Simulation summary

When Co5Ga6 (space group #71) is calculated with MS-PBEl (remark: doubtful: the average over energy may be far from the value at the Fermi level itself, and can even change the other way), the DOS within ~0.4 eV of E_F is 0.450 states/eV per atom.